{"formula": "CsDyO2", "sg": "R-3m", "case": "on the lattice of RbDyO2", "xc": "PBEsol+SOC", "largest atomic spin magnetic moment [Bohr magnetons]": 4.731}
{"formula": "pyrochlore Bi2Sn2O7", "sg": "Fd-3m", "case": "-1% uniaxial strain along [110]", "xc": "PBEsol", "onset of the high-absorption region (α ≥ 10/μm) [eV]": 3.483, "reflectance R at λ = 589 nm [%]": 20.39, "index of refraction at 589 nm": 2.647, "k at 589 nm": 0.000, "index of refraction at 193 nm": 1.718, "k at 193 nm": 1.915}
{"formula": "AuSb3O6", "sg": "P2/m", "xc": "WC", "remark": "doubtful: the gap is so narrow that the bands may be inverted", "average electron effective mass [m₀]": 0.94}
{"formula": "WNi4Pd2Zn", "sg": "P-4m2", "xc": "r2SCAN", "DOS within ~0.2 eV of EF [states/eV per atom]": 0.281}
{"formula": "tetragonal BiPbSe2F", "sg": "#129", "case": "in the unit cell of BaBiSe2F", "xc": "SCAN+rVV10", "median energy of optical transitions [eV]": 1.893}
{"formula": "trigonal Zn5Cd3S4Se4", "sg": "#156", "xc": "r2SCAN", "calculated minimum vertical band gap [eV]": 1.248}
{"formula": "tetragonal Mg4NaPAs2", "sg": "#123", "xc": "PBEsol", "formation energy per atom [eV/atom]": -0.54}
{"formula": "monoclinic Fe2RuBi3O9", "sg": "#12", "xc": "HSE06", "magnetic moment per atom [Bohr magnetons per atom]": 0.73}
{"formula": "tetragonal Mn2TiP2", "sg": "#139", "xc": "PBEsol", "calculated bandgap [eV]": 0.00}
{"formula": "RuZr5N5", "sg": "C2/m", "xc": "LDA", "DOS within ~0.4 eV of EF [states/eV per atom]": 0.572}
{"formula": "rhombohedral Zn3Mg2SSe4", "sg": "#160", "case": "biaxially strained by +1.5% in the (10-10) plane", "xc": "r2SCAN", "directionally averaged hole effective mass (harmonic mean) [m₀]": 0.430, "total energy per atom referenced to zero strain [meV/atom]": 3.259, "average in-plane stress (tensile positive) [GPa]": 1.534}
{"formula": "VOCl2", "sg": "C2/m", "xc": "r2SCAN+rVV10", "largest atomic spin magnetic moment [Bohr magnetons]": 1.077}